DFT results

When Al-doped Σ5 (001) twist grain boundary in fcc Cu (Cu substitutional site, 1.1 Å off the boundary plane, 1 solute/0.64 nm²) is calculated with DFT (r2SCAN) (remark: this method missed its lab check), the segregation energy relative to a substitutional site in bulk Cu (negative = favorable segregation) is 0.01 eV.
We ran RPBE on Pt at the coincidence interface of Cu(111) with Ti-terminated TiN(111) (one solute atom per 0.66 nm², matched at 4:3 surface cells, rotated by 30°, TiN strained by -2.4% and -2.4%) (remark: not checked against measurements; an idealized interface, with no sites tried inside the TiN) and found that its ΔE$_{seg}$ for the most stable segregation site, bulk Cu substitutional reference (negative = attractive) is -0.47 eV.